Simulation summary

compound	space group	system	theory	remark	result
HfZr2Ru3	P-3m1, no. 164	-	HSE	-	density of states within about 0.4 eV of the Fermi level 0.177 states/eV per atom
ScAgZn2	F-43m, no. 216	-	r²SCAN	-	density of states within about 0.4 eV of the Fermi level 0.392 states/eV per atom
TiRu4NiAl2	R-3m, no. 166	neutral V(Ru) (14-fold site), 32-atom cell	HSE	-	density of states within about 0.4 eV of the Fermi level 0.412 states/eV per atom
Pb3Sn2HgTe6	Pm, no. 6	-	LDA	doubtful: the average over energy may be far from the value at the Fermi level itself, and can even change the other way	density of states within about 0.4 eV of the Fermi level 0.255 states/eV per atom
Sc5CN4	I4/m	neutral Sc vacancy (next to 2 C and 4 N), 30-atom cell	r²SCAN	-	density of states within about 0.4 eV of the Fermi level 0.395 states/eV per atom
Co3PtPd	R3m	neutral Pd-on-Pt antisite, 35-atom cell	GGA-PBEsol	-	density of states within about 0.4 eV of the Fermi level 1.067 states/eV per atom; spin polarisation near the Fermi level -63.02 %; net spin moment of the cell 41.45 μB; largest spin moment on one atom 1.917 μB
Hf3S3Se2Te	P3m1	-	mBEEF	doubtful	density of states within about 0.4 eV of the Fermi level 0.161 states/eV per atom
TaNbSi3C5	P3m1, no. 156	neutral Li(i), 40-atom cell	OFR2	-	density of states within about 0.4 eV of the Fermi level 0.310 states/eV per atom
Sc3Si5	P31m, no. 157	Al(Si) (6-fold site), 1 in 15	GGA-PBEsol	-	density of states within about 0.4 eV of the Fermi level 0.344 states/eV per atom
La3GaO	R-3m, no. 166	-	MS0	-	density of states within about 0.4 eV of the Fermi level 0.653 states/eV per atom
Hf6CoGa2	P-62m	Mo substituting for Hf (13-fold site), 5.56% Mo	r²SCAN+SOC	-	density of states within about 0.4 eV of the Fermi level 0.860 states/eV per atom
Zr2PdNiCu2Ga2	P-4m2, no. 115	neutral Ni(Ga), 32-atom cell	HSE	-	density of states within about 0.4 eV of the Fermi level 0.349 states/eV per atom